* TaNbVN3 [P-6m2], P-6m2 chemical order, 14% hetero-pairs: PET-MAD-S 1.6 (machine-learned potential) speed of sound (shear waves, polycrystal) 4.779 km s⁻¹, elastic Debye temperature θD 724.8 K
* LaGdCuO4 [Cmcm]: SevenNet-l3i5 (machine-learned potential) Voigt–Reuss–Hill shear modulus 49.26 GPa, Young's modulus (Voigt–Reuss–Hill average) 130.3 GPa, largest normal-mode wavenumber at the simulation cell's Brillouin-zone center 559.6 cm^-1, relative energy vs. I4mm ordering 3.502 meV atom⁻¹
* YLuRu6C4 [P6/mmm], +0.75% equibiaxial strain in (0001): SevenNet-l3i5 (machine-learned potential) energy difference ΔE with respect to the unstrained lattice 1.903 meV atom⁻¹, mean in-plane stress σ∥ (positive = tensile) 3.227 GPa
* Ca2MnFeSi2 [P-4m2]: GGA-PBEsol heat of formation -0.42 eV/atom